Relaxed structures from a DFT study of the gas-phase ligand exchange AlH(CH3)2 + SiH(CH3)3 → AlH2(CH3) + Si(CH3)4

They can include metastable forms and fragments. Learned potentials proposed many of the starting structures.

The reactants' complex (1 Al, 5 C, 17 H and 1 Si atoms, singlet), relaxed in ωB97X-D3(BJ):
24
pbc="F F F"
Al -0.47 -0.029 1.785
C 0.832 -1.09 2.799
H 0.461 -1.284 3.822
H 1.021 -2.075 2.339
H 1.802 -0.575 2.904
C -0.595 1.914 2.036
H 0.398 2.396 2.042
H -1.207 2.411 1.265
H -1.063 2.145 3.01
H -1.741 -0.789 1.173
C -0.279 -1.979 -1.487
H -1.143 -2.277 -0.876
H 0.578 -2.614 -1.212
H -0.517 -2.172 -2.546
Si 0.12 -0.178 -1.244
H 0.584 0.002 0.192
C -1.324 0.951 -1.559
H -1.055 2 -1.363
H -1.631 0.87 -2.614
H -2.184 0.688 -0.927
C 1.62 0.339 -2.226
H 2.489 -0.294 -1.992
H 1.416 0.251 -3.306
H 1.891 1.386 -2.017
